First-principles data

r²SCAN ΔSCF on r²SCAN+rVV10 geometries gives a surface Hf atom (bonded to 6 O, and to O of the adsorbate; 1.9 Å below the adsorbate-free surface's top heavy atom) beside intact adsorbed HCOOH on hydroxyl-terminated monoclinic HfO2 (-111) (terminal OH: 2.3 nm⁻², bridging OH: 2.3 nm⁻², H2O: 2.3 nm⁻²) (coverage 0.76 × 10¹⁴ cm⁻²) (remark: its lab check passed, but had no case like this; its calibration, in a metal, may not carry over; at best metastable, as a reacted form is lower; less sure for a transition metal in a compound) a core-level Hf 4f7/2 binding energy (from the vacuum level of the adsorbate-free surface, calibrated to one measured line) of 21.18 eV.
DFT (PBEsol) gives the band of the umbrella of CH3 bonded to C (2 modes per cell) at the reacting site after the step Si-H* + Hf(MeCp)2Me(OMe) → Si-Hf(MeCp)2(OMe)* + CH4 on H/Si(100)-(2×1) at 1 ML coverage (one H on each dimerized Si) (simulation cell of 1.2 nm²) (remark: not checked against measurements; the product may have lower forms; rough, from few k-points) an infrared intensity (per cell, summed over both in-plane directions) of 2.8 km/mol.
DD-RSH-CAM predicts that an I_Te center in cubic ordered Mg0.75Cd0.25Te (P-43m) (atomically ordered alloy) has a distance from the I atom to its nearest neighbour, Mg (charge -1) of 2.77 Å and a displacement of the I atom from the lattice site (charge -1) of 0.58 Å.
r²SCAN ΔSCF gives a hydroxyl's O at interstitial H (charge +1) in amorphous multicomponent oxide with In, Ga and Zn cations in a mole ratio of 2:1:1 (remark: a learned potential made the glass; without the cell's charged background, about 0.2 eV higher per unit of positive charge; some sites aren't minima in HSE06; some sites include a lasting rearrangement of the glass) a core-level O 1s binding-energy shift (relative to its element's mean in the defect-free film, mean over the 3 sites where it's bonded to 1 In and 2 Zn) of 1.49 eV.
harmonic transition-state theory on RPBE//rev-vdW-DF2 predicts that bond scission in IrH(CO)4* to give IrH(CO)3* and CO* on Ir(111) with a pre-existing NH adlayer of density 5.8 nm⁻² (A = 1.03 nm²) (remark: the layer rearranges into a higher form than its reference, and a lower one may exist; an earlier saddle may be higher; may be too fast, as any rise to the separated fragments isn't counted) has a log10 of the reaction probability per collision from the gas (300 °C, if the layer doesn't block it) of -0.4.
HISS gives interstitial H near the interface of pseudomorphic Ge on Si(001) (4.1 Å deep in the Si from interface 1, bonds to 2 Si at charge +1 vs. 1 Si at charge -1) (remark: one site in one model; a metastable level in HSE06; its depth differs with its charge; the same calculation in HSE06 missed its lab check) a transition level above valence band of Ge (+1/0) of 0.18 eV.
HISS gives the V_Si-Zr_Si associate in alpha-quartz SiO2 (total magnetization (μB): 0 for q = -2, 1 for q = -3, metastable minimum for q = -2) (remark: it has rearranged away from the named sites; the same atoms are lower as another defect; a lower electronic state was found; one charge is never the lowest (negative U); an unsure charge correction; one vibration describes it poorly; such values missed their lab check) a Huang Rhys factor (charge -2, from the geometry of charge -3) of 66, an effective phonon energy (charge -2, along the -2/-3 configuration coordinate) of 53 meV, a Huang Rhys factor (charge -3, from the geometry of charge -2) of 300 and an effective phonon energy (charge -3, along the -2/-3 configuration coordinate) of 16 meV.
r²SCAN+rVV10 gives a free-standing (101) slab of polar orthorhombic (Pca21) ZrO2 with 12 cation layers (polar c axis, bare surfaces, positive and negative faces defined by the polarization before relaxation) (remark: not checked against measurements; the film left that phase as it relaxed, and what it became depends on the search) a vacuum level at the polarization's positive face minus that at its negative face of -0.01 eV.
rev-vdW-DF2 predicts that Pd in place of one Co atom 0.9 Å below the Co/Si-terminated CoSi(100) surface (remark: this method missed its lab check on pure metals; the clean slab may be magnetic) has a substitution energy (Pd taken from solid Pd, Co returned to ferromagnetic solid Co) of 0.09 eV.
r2SCAN meta-GGA predicts that an O atom (bonded to 2 Ga and 2 Zn; 2.49 Å from the defect) at an O vacancy (charge 0; the missing O was bonded to 2 Ga and 1 Zn; nearest metals Ga at 1.3 Å, Ga at 1.5 Å, Zn at 3.1 Å, Ga at 3.9 Å and In at 3.9 Å) in low-density amorphous structure of InGaZnO4 at 5.24 grams per cubic centimetre (remark: not checked against measurements; a learned potential made the glass; with the core hole its sign may differ) has an initial-state O 1s binding-energy shift (relative to its element's mean in the defect-free film) of 0.36 eV and an initial-state O 1s binding-energy shift (relative to the same atom without the defect) of 0.01 eV.
ωB97M-V/C-PCM//B3LYP-D4 gives aqueous-phase HF attack cleaving the Ti–N linkage of the Ti(OH)3-NH2 cluster representing an oxidized titanium nitride surface (3 additional explicit H₂O, etchant at 1 mol L⁻¹, path starting with binding of the new group at the metal center) (remark: this method missed its lab check; includes the metal's uptake of water; the metal may hold too few waters) a Gibbs energy of the reactant complex relative to the separated reactants (25 °C) of -28.4 kJ/mol and a Gibbs energy of the first transition state relative to the separated reactants (Ti-F forms, 25 °C) of -1.1 kJ/mol.
r²SCAN+rVV10 gives H2O2 adsorbed on bare GaN(10-10) (coverage 1.01 per nm², intact) (remark: at best metastable, as a reacted form is lower in r2SCAN+rVV10) a net Bader charge on the adsorbate of -0.04 e and a vacuum level shift on adsorption of -0.21 eV.
r²SCAN+rVV10 gives the reaction 1/2 Cl2(g) → Cl(surface) on Ru(10-10) slab, initially bare, with Cl surface coverage of 1.1 atoms per square nanometre (cell area 0.92 nm²) (remark: this method missed its lab check; its electronic state is in doubt; r2SCAN+rVV10's magnetism here may be an artefact) a mean reaction energy (from zero up to this coverage) of -2.81 eV.
r2SCAN meta-GGA predicts that the Y_La-Hf_La associate in hexagonal La2O3 (P-3m1) (ground-state configuration in each charge state) (remark: not checked against measurements) has a transition level above valence band (0/-1) of 4.13 eV, a pressure coefficient of the transition level's height above the valence band (0/-1) of 16 meV/GPa and a pressure coefficient of the transition level's depth below the conduction band (0/-1) of -14 meV/GPa.
DFT (PBEsol) predicts that perovskite-type SrHfO3 co-doped on the Hf sublattice with 1 In and 1 Nb per 8 formula units (lowest-energy arrangement found, stress-free relaxation, SG P-1, pseudocubic axes chosen so a ≤ b ≤ c, single domain at 0 K with strain fixed) (remark: the same calculation in r2SCAN+rVV10 missed its lab check) has a mean static permittivity of 35.2, a static permittivity along a of 39.4, a static permittivity along b of 37.1 and a static permittivity along c of 29.0.
RPBE at r²SCAN's lattice gives the Cu_i-C_O associate in alpha-Al2O3 (charge 0, C1 symmetry, local vibrational mode: the highest of 2) (remark: its lab check passed, but had no case like this) a harmonic wavenumber of 963 cm-1.
r²SCAN+rVV10 with PBEsol's Born charges and ε∞ gives perovskite BaTiO3 with 1 K on the Ba site and 1 Ta on the Ti site in 8 formula units (one quasirandom supercell, unstressed, monoclinic Cm, pseudocubic a ≤ b ≤ c, single domain at T = 0 K under constant strain) (remark: this method missed its lab check; the cell is polar, so this may be a frozen ferroelectric's response) a lowest principal static permittivity of 36.4, a middle principal static permittivity of 57.7 and a highest principal static permittivity of 60.9.
r2SCAN meta-GGA predicts that N on O's site next to N on O's site in rutile SnO2 (P42/mnm) (charge -1, Cs but nearly C2h symmetry, local vibrational mode: the 2nd highest of 2, mainly a stretch of Sn-N) (remark: its lab check passed, but had no case like this; may lie within the host's longitudinal optical band) has a harmonic wavenumber of 795 cm-1 and a harmonic wavenumber (¹⁸O in place of ¹⁶O at a nearby O) of 790 cm-1.
r²SCAN+rVV10 gives an MFM capacitor at V = 0 (film: Pca21 ZrO2 (001), both electrodes: W (110)) (8 cation planes thick, bcc W strained to fit the film, abrupt single-domain model, polarization counted from cubic fluorite, with 1/2 O added for each outermost cation at its top interface, polarized away from the top interface) (remark: not checked against measurements) a shift of the top interface's electron barrier from the stoichiometric interface's of -0.06 eV.
HSE06 hybrid DFT gives an O atom (bonded to 1 Si at 1.59 Å and 1 Hf at 2.08 Å with an angle of 143°; 3.4 Å from the defect's centre; 1.0 Å into the amorphous HfO2 from the interface) at a Si dangling bond (backed by two Si and one O) with P in place of the Si (charge -2; 0.4 Å into the Si from the interface) in a stack of HfO2/Si(001) stack (remark: one small model of the interface; includes a wider rearrangement of the stack) an intrinsic-atomic-orbital (IAO) charge of O (ground state) of -0.86 e.
one-shot HSE06 on r²SCAN+rVV10 orbitals and geometries gives a substrate-free (0001) slab of 6 cation planes cut from hexagonal La2O3 (space group P-3m1) (indexed on a 3.9 × 3.9 × 6.1 Å cell, 2×2 cell, bare, doped with 1 Hf for La and 1 N for O per 53 Å² cell, dopants in the second cation layer) (remark: the same calculation in r2SCAN+rVV10 missed its lab check) a segregation energy from the film's middle (negative if favorable) of -0.301 eV per Hf.
LAK on r²SCAN geometries predicts that an O atom (bonded to 2 In and 2 Zn; 3.26 Å from the defect) at an O vacancy with one H 2.4 Å away (charge -1; as H on metal; the missing O was bonded to 1 In and 3 Zn; the metals nearest to the vacant site are In at 1.7 Å, Zn at 1.8 Å, Zn at 2.0 Å, Zn at 2.3 Å and In at 3.3 Å) in amorphous In-Zn oxide (In:Zn = 1:3) (remark: such values missed their lab check; a learned potential made the glass; it may ionize in a larger cell; metals trap two of the electrons, and in HSE06 such forms are almost never as stable as charge +1) has a quadrupole coupling C_Q of ¹⁷O of -2.00 MHz.
PBEsol on r²SCAN geometries predicts that a primary knock-on fluorine atom in AlF3 (176-atom α-AlF3 supercell at 0 K, 2-fold Al-coordinated recoil atom, kicked ≈3° from a bond, back away from the neighbour, 29° to the nearest bond, 57° off the c axis, b = 0.8 Å for the F atom 5.0 Å ahead, one trajectory, T_recoil = 39.1 eV) (remark: not checked against measurements) has an energy stored in the relaxed damage of 5.17 eV.
r²SCAN with semicore states gives an O atom (bonded to 3 Ga and 1 Zn at 1.85 to 2.25 Å) in a-GaZnO (Ga:Zn = 1:1) (defect-free quenched configuration #4) (remark: such values missed their lab check; a learned potential made the glass) a quadrupole coupling C_Q of ¹⁷O of 3.73 MHz.
DD-r²SCAN predicts that the Ta_Hf-Al_Zr associate in ordered Hf0.5Zr0.5O2 (Pc) (ordered alloy, ground-state structure in each charge state) (remark: not checked against measurements) has a lowest principal value of the elastic dipole (positive if it expands the crystal) (charge 0) of -17.3 eV, a middle principal value of the elastic dipole (positive if it expands the crystal) (charge 0) of -11.7 eV and a highest principal value of the elastic dipole (positive if it expands the crystal) (charge 0) of -0.3 eV.
r²SCAN ΔSCF on r²SCAN+rVV10 geometries predicts that a Cl atom (bonded to Zr; accepting 2 H bonds from O; one of 4 alike) of intact adsorbed ZrCl4 on β-Si3N4(0001) (6.0 OH/nm², 6.0 NH/nm²) (coverage 0.67 × 10¹⁴ cm⁻²) (remark: not checked against measurements; the surface is metastable, as it has a lower form; a bond of the surface opens) has a core-level Cl 2p3/2 binding-energy shift (relative to Cl bonded to Zr in gaseous ZrCl4) of -1.68 eV, an initial-state part of the Cl 2p3/2 shift (relative to Cl bonded to Zr in gaseous ZrCl4) of -0.72 eV and a final-state (screening) part of the Cl 2p3/2 shift (relative to Cl bonded to Zr in gaseous ZrCl4) of -0.96 eV.
r²SCAN+rVV10//rev-vdW-DF2 gives Mo((CH3)3CN)2Cl2 adsorbed on Mo(110) precovered with 6.8 Cl per nm² (A = 1.75 nm²) (remark: the same calculation in rev-vdW-DF2 missed its lab check on clean surfaces; a ligand has nearly left the adsorbed molecule) an adsorption energy (negative if bound) of -2.38 eV.
HSE06 ΔSCF on r²SCAN geometries gives an In atom (with a share of the trapped electrons; neighbours O at 2.12, 2.19, 2.21, 2.27 and 2.34 Å; nearest metal In at 2.93 Å; 2.08 Å from the defect) at an O vacancy (charge 0; the missing O was bonded to 3 In and 1 Zn; nearest metals In at 2.0 Å, In at 2.1 Å, Zn at 2.5 Å, In at 2.7 Å and Zn at 2.9 Å) in amorphous multicomponent oxide with In, Ga and Zn cations in a mole ratio of 3:1:1 (remark: not checked against measurements; a learned potential made the glass; it may ionize in a larger cell) a core-level In 3d binding-energy shift (relative to its element's mean in the defect-free film) of -0.58 eV.
PBE0-D3(BJ)//ωB97X-D3(BJ) predicts that the product complex of the gas-phase silylation NiCp(NO) + SiH4 → Ni(SiH3)(NO) + CpH (spin multiplicity 1) (remark: not checked against measurements; spin-contaminated) has an enthalpy at 298 K relative to the separated reactants of 62.2 kJ/mol.
DD-PBE0 on HSE06 geometries predicts that an Os_Al center in wurtzite AlN (P6_3mc) (Q = 0, S = 1/2, point group ~Cs) has a net spin on all the Al atoms of 0.09 electrons, a net spin on all the N atoms of 0.26 electrons and a net spin on all the Os atoms of 0.65 electrons.
binary-encounter-Bethe (BEB) theory on G0W0 levels//ωB97X-D3(BJ) gives gaseous MoO2Cl2(thf) (name: dichlorodioxo(tetrahydrofuran)molybdenum) (remark: not checked against measurements) a peak total electron-impact ionization cross section of 26.1 Å² and an electron energy at the peak of the ionization cross section of 80 eV.
ωB97X-D3(BJ) gives the transition state of the gas-phase ligand exchange WH2Cp2 + SiCl4 → WHCp2Cl + SiHCl3 (singlet PES) a Si-H distance (forming bond) of 1.49 Å and a Si-H Mayer bond order (forming bond) of 0.70.